Simulation summary

crystal; symmetry; system; theory; remark; result; experiment
tetragonal ordered Hf₀.₅Zr₀.₅O₂ (110) surface; I4₁/a; t_film = 3.6 Å; DFT-PBE; -; γ_surf 0.80 J m-2; -
HfTiZr2O8; P-42m; -; DFT-PBE; -; "lattice constant a 5.101 Å; cell length c 5.089 Å"; -
tetragonal ordered Ge₀.₅Si₀.₅O₂ (110) surface; I4₁md; t_film = 6.5 Å; DFT-PBE; -; VBM depth below vacuum 8.46 eV; -
LuTiN2; P4/mmm; -; MACE-MPA-0 (machine-learned potential); -; bulk modulus K 233 GPa; -
trigonal SnSi₂Ge₃ (11-20) surface; P3m1; 4.1 Å layer with hydrogen surface passivation; WC; -; VBM depth below vacuum 4.94 eV; -
monoclinic Pt₃MoSSe₄Te₃; Pm; -; MACE-MPA-0 (machine-learned potential); doubtful: it includes the strain energy of another functional's geometry; formation energy from the elements -0.15 eV/atom; -
rhombohedral Ga₂In₂Te₃S; R3m; -; MACE-MPA-0+D3(BJ) (machine-learned potential); -; "elastic tensor component C44 12.79 GPa; ω_max(Γ) of the simulation cell 240.4 cm^-1; ν (Hill average) 0.250"; -
zircon-type HfSiO₄; -; -; SevenNet-l3i5 (machine-learned potential); -; formation energy from the elements -3.19 eV/atom; formation enthalpy -2050.6 kJ/mol (hafnon (zircon structure), 298 K, drop solution calorimetry)